DFT results

Compound & System & Functional & Remark & Quadrupole coupling C_Q of ¹⁷O [MHz] \\
\hline
InGaZnO$_{4}$ in a low-density amorphous state at 5.24 g/cm³ & O atom (bonded to 2 Ga and 1 Zn; to 1 In and 2 Ga without the defect; 1.95 Å from the defect) at an O vacancy (charge +2; the missing O was bonded to 2 Ga and 1 Zn; nearest metals Zn at 1.7 Å, Ga at 2.6 Å, Ga at 2.8 Å, Ga at 3.6 Å and Ga at 3.7 Å) & HSE06 on r2SCAN geometries & such values missed their lab check; a learned potential made the glass; includes a lasting rearrangement of the glass & 6.27 \\